Calculated properties

GGA-PBEsol predicts that the band of the Si-O stretch of OH bonded to Ru and Si (one mode per cell) at the reacting site after the step O-Ru(C5H5)* + H2O → O-Ru(OH)* + CpH (earlier: RuCp2 binds at O-H and loses Cp as CpH) on hydroxylated α-cristobalite SiO2(101) (single silanols, 4.9 OH/nm²) (cell area 1.6 nm²) (remark: not checked against measurements; the product may have lower forms) has an infrared intensity (per cell, field normal to the surface) of 3.2 km/mol.